Within r2SCAN, tetragonal ScRh4Si2 in P42/mnm, No. 136 is found to have a density of 8.19 g/cm³, a cohesive energy of 5.89 eV/atom and a states at Fermi level of 0.419 per eV per atom.
Within RPA, on RPBE's structures, the (103) face of tetragonal FeCo2 in I4/mmm, No. 139 (sites: 1) is found to have an adsorption energy of H2O in the RPA of -0.43 eV, an adsorption energy of NH3 in the RPA of -0.76 eV and an adsorption energy of H2O less that of NH3 in the RPA of 0.33 eV.
Within r2SCAN+rVV10, for its lowest face, La4Bi2O in P4/nmm is found to have a surface energy of 0.62 J/m² and a work function of 2.23 eV.
Within a fit to the RPA's screening (on r2SCAN's bands), InSbSe3 in Pnma is found to have an inverse range of the screening of 1.19 Å⁻¹.